formula & space group & functional & remark & formation energy from the elements [eV per atom] \\
\hline
MoS$_{8}$SnZr$_{2}$ & P3m1 & DFT-LDA & doubtful: it includes the strain energy of another functional's geometry & -1.12 \\
MoS$_{2}$Se$_{6}$W$_{3}$ & P3m1 & PBE+D3(BJ) & - & -0.68 \\